Computed values

Task: estimate the HSE06 hybrid DFT result for CsHfS<sub>3</sub> [C2/c].
Answer: theoretical min. direct gap 2.73 eV, bandgap calculated with spin–orbit coupling (SOC) 2.61 eV and theoretical SOC-corrected minimum direct gap 2.74 eV

Q: What does r2SCAN meta-GGA give for Au<sub>4</sub>Ga [Cmmm]?
A: The average interband ε₂ between 800 and 2500 nm is 40.

Task: estimate the r2SCAN meta-GGA result for Sr<sub>2</sub>AuZn<sub>4</sub>Sn<sub>3</sub> [P-4m2].
Answer: avg. Bader charge (Sr) 1.40 e, avg. Bader charge (Au) -0.98 e, avg. Bader charge (Zn) -0.03 e and avg. Bader charge (Sn) -0.56 e

Q: What does r²SCAN+rVV10 give for C<sub>4</sub>H<sub>8</sub>Cl<sub>2</sub>CoO<sub>2</sub> [C2/c]?
A: The B/G ratio is 1.86, the v<sub>l</sub> is 4.02 km s⁻¹, the shear-wave speed c<sub>s</sub> is 2.25 km s⁻¹, the average acoustic velocity is 2.51 km s⁻¹, the Debye temperature is 344 K and the theoretical minimum κ<sub>L</sub> is 1.0 W m-1 K-1.

Task: estimate the r²SCAN+rVV10 result for Rb<sub>3</sub>NaTh<sub>2</sub>S<sub>6</sub> [C2/m].
Answer: b-axis hole effective mass 2.5 m0, a-axis hole mass m<sub>h</sub>,a 2.8 m0 and hole effective mass m<sub>h</sub>* normal to the (001) plane 8.2 m0

Q: What does r²SCAN+U give for Lu<sub>2</sub>NiTiO<sub>6</sub> [R-3]?
A: The average nickel spin moment with its induced spin polarisation included is 2 Bohr magnetons.

Q: What does r2SCAN meta-GGA give for LiGdP<sub>2</sub>S<sub>6</sub> [P-1]?
A: The net magnetic moment μ is 0.70 μB/atom.

Task: estimate the r2SCAN meta-GGA result for Hf2Pt3 [Cmcm].
Answer: average Bader volume per Hf atom 12.3 Å³ and average Bader volume per Pt atom 21.1 Å³